Simulation summary

| Formula | Symmetry | Case | Method | Energy relative to the R3m structure [meV/atom] |
|---|---|---|---|---|
| 2H-SiC | P63mc, #186 | wurtzite input cell | PET-OMat-S (machine-learned potential) | 7.28 |